trigonal Ta4MoSi3C8 (space group P3m1) | PET-OMat-S (machine-learned potential) (remark: without LO-TO splitting) | highest zone-center phonon frequency 699 cm⁻¹